First-principles data

Compound, Space group, System, Theory, Result
Mg3Nb2O8, "C2/m, #12", under uniaxial strain of -1.5% in the [001] direction, HSE06, lowest zone-center optical phonon frequency (negative if imaginary) 126.1 1/cm
Mg2Hg2SSe3, "P3m1, #156", "-3% biaxial strain in (10-10), no Poisson relaxation", HSE06, lowest zone-center optical phonon frequency (negative if imaginary) 16.33 1/cm
HfSn2GeO8, "Immm, #71", -, PBEsol, lowest zone-center optical phonon frequency (negative if imaginary) 62.88 1/cm; one-third of the trace of the high-frequency dielectric tensor 4.732; direction-averaged lattice contribution to the thermal conductivity at 300 K 13.05 W/m·K; Tr(κL)/3 at 300 K with zero isotopic mass variance 13.26 W/m·K; static refractive index n(0) averaged over directions 2.175
Al2Se3, Cc, +2% biaxial strain in the (001) plane, PBEsol, lowest zone-center optical phonon frequency (negative if imaginary) 46.96 1/cm; one-third of the trace of the high-frequency dielectric tensor 6.132; static refractive index n(0) averaged over directions 2.476
NbCuNi6, "Cmmm, #65", at a pressure of 8 GPa, r²SCAN, lowest zone-center optical phonon frequency (negative if imaginary) 95.54 1/cm
Ga5Al2P3Sb4, "R3m, #160", at a pressure of 1.5 GPa, PET-OMAD-S+D3(BJ) (machine-learned potential), lowest zone-center optical phonon frequency (negative if imaginary) 26.08 1/cm
CoNiB2, "Amm2, #38", -, HSE06, lowest zone-center optical phonon frequency (negative if imaginary) 243.6 1/cm
La6InAgZn4, "I4/mmm, #139", under uniaxial strain of -1.2% in the [001] direction, PET-OMat-S (machine-learned potential), lowest zone-center optical phonon frequency (negative if imaginary) 28.40 1/cm
KScS2, "R-3m, #166", -, PET-OMAD-S (machine-learned potential), lowest zone-center optical phonon frequency (negative if imaginary) 117.3 1/cm; direction-averaged lattice contribution to the thermal conductivity at 300 K 5.295 W/m·K; lattice thermal conductivity perpendicular to the c axis at 300 K 6.109 W/m·K; lattice thermal conductivity κL along c at 300 K 3.666 W/m·K; Tr(κL)/3 at 300 K with zero isotopic mass variance 5.340 W/m·K
Hg4S2SeTe, "I-4, #82", -, Stillinger-Weber (force field), lowest zone-center optical phonon frequency (negative if imaginary) 61.99 1/cm
CsRbSn2O3, "R-3m, #166", (10-10)-plane biaxial strain: -0.8%, HSE06, lowest zone-center optical phonon frequency (negative if imaginary) 46.04 1/cm
B3N2P, I-4m2, at 3 GPa, r²SCAN, lowest zone-center optical phonon frequency (negative if imaginary) 368.5 1/cm